Simulation summary

crystal & space group & system & theory & formation energy [eV per atom] \\
\hline
SbSe$_2$ & C2/m & - & r²SCAN+rVV10 & -0.24 \\
Nb$_5$O$_{15}$V & P$\bar{1}$ & - & r²SCAN & -2.80 \\
Ti16Ge7OsO48 & P222 & - & HSE06 & -2.58 \\
CrN$_2$Ti & I4$_1$/amd & - & r²SCAN & -1.37 \\
Ir$_5$Nb$_3$ & Fmm2 & - & r²SCAN & -0.64 \\
MnN$_2$Zr & Pnma & - & HSE06 & -1.20 \\
Li$_3$Mo$_6$Te$_8$ & P1 & no spin & r²SCAN+rVV10 & -0.50 \\
In$_2$Ir$_5$K$_2$Sn$_8$ & P$\bar{3}$m1 & - & r²SCAN+rVV10 & -0.26 \\
lithium indium telluride (LiInTe$_2$) & P$\bar{4}$m2 & - & r²SCAN+rVV10 & -0.74 \\
Rb3Cr7O12 & C2/m & - & r²SCAN & -2.24 \\
Nb3Hg2B4 & P-3m1 & - & r²SCAN & -0.52 \\
NbSbSi & P4/nmm & - & vdW-DF-cx & -0.49 \\